DFT results

PBEsol gives Pt$_{2}$B (Pnnm, #58) a formation energy of -0.25 eV/atom.
PET-MAD-S 1.6 (machine-learned potential) gives Zr4IrZn3 (Pmmm) (remark: doubtful: it relaxed to a cell whose proportions differ from the given one's by over 8%) a formation energy of -0.44 eV/atom.
SCAN predicts that Zn$_{2}$Rh$_{4}$TiMg (P4/mmm, #123) (remark: doubtful: it includes the strain energy of another functional's geometry) has a formation energy of -0.71 eV/atom.
AM05 gives SnAg$_{2}$SbSe$_{4}$ (P2/m, #10) (remark: doubtful: it includes the strain energy of another functional's geometry) a formation energy of -0.23 eV/atom.
HSE06 predicts that monoclinic PbSbSe2I (C2/m) has a formation energy of -0.47 eV/atom.
r2SCAN gives Na$_{2}$N$_{2}$F (C2/m, #12) a formation energy of -1.24 eV/atom.
HSE06 gives Cr$_{3}$K$_{2}$CsTe$_{6}$ (C2/m, #12) (ferromagnetic) (remark: doubtful: it includes the strain energy of another functional's geometry) a formation energy of -0.80 eV/atom.
r2SCAN predicts that Pt$_{4}$W (I4/m, #87) has a formation energy of -0.27 eV/atom.
LDA gives CrTa$_{2}$Ge$_{3}$C$_{6}$ (P3m1, #156) (remark: doubtful: it includes the strain energy of another functional's geometry) a formation energy of 0.45 eV/atom.
SOGGA predicts that Cs2MgGe (Cmcm) has a formation energy of -0.05 eV/atom.
BLYP gives Ir$_{6}$NbTi$_{5}$ (Immm, #71) a formation energy of -0.92 eV/atom.
OFR2 gives TiScP$_{2}$ (P4/mmm, #123) a formation energy of -1.35 eV/atom.